With r2SCAN meta-GGA, we obtain for Mg on Si's site next to interstitial O in 4H-SiC (space group P63mc) (4H polytype, charge 0, Cs symmetry, local vibrational mode: the only one, mainly a stretch of C-O) a kinetic energy fraction of the mode localized on a C neighbor at 1.32 Å from the defect O of 0.55, a kinetic energy distribution (KED) fraction for the O atom in the defect of 0.43 and an angle between the c axis and the displacement of the defect O atom of 33 degrees.
With r2SCAN meta-GGA, we obtain for the N–Sn complex (N_Si–Sn_Si) in c-Si (charge 0, C3v symmetry, local vibrational mode: the only one, 2-fold degenerate) a kinetic energy distribution (KED) fraction for the N atom in the defect of 0.77, a higher of the kinetic energy distribution (KED) fractions for the 2 silicon atoms 1.87 Å from the defect's nitrogen of 0.07, a kinetic energy fraction of the mode localized on the smaller contributor of the 2 Si neighbors at 1.87 Å from the defect N of 0.07 and a kinetic energy fraction of the mode localized on a Si neighbor at 1.88 Å from the defect N of 0.07.
Calculations on interstitial N next to interstitial N in wurtzite GaN (space group P63mc) (charge +2, Cs symmetry, local vibrational mode: the 6th highest of 8 found about its light atoms, mostly of atoms other than the defect's N and N, in a phonon gap) with r2SCAN meta-GGA (remark: the defect has a further local mode, which wasn't calculated) yield a fractional contribution to the kinetic energy of the mode from one nitrogen atom located 1.36 Å from the defect nitrogen of 0.40, a fractional contribution to the kinetic energy of the mode from one nitrogen atom located 1.34 Å from the defect nitrogen of 0.39, a fraction of the mode's kinetic energy on the other of the two defect N atoms of 0.05, a mode kinetic energy fraction on one of the two defect N atoms of 0.04 and a kinetic energy fraction of the mode localized on a Ga neighbor at 1.90 Å from the defect N of 0.03.
Calculations on the B–Cu complex (B_Si–Cu_i) in low quartz (SiO2) (charge 0, C1 symmetry, local vibrational mode: the highest of 4, mostly of atoms other than the defect's B, in a phonon gap) with r2SCAN meta-GGA yield a modal KE fraction (nearby Si, 3rd highest value of 3) of 0.03.